Computed values

* MgSc4InC2 (P-6m2, #187): DFT (r2SCAN) volume per atom 19 Å³/atom
* NbP2 (C2/m), -3% biaxial strain in the (010) plane: DFT-PBEsol volume per atom 15 Å³/atom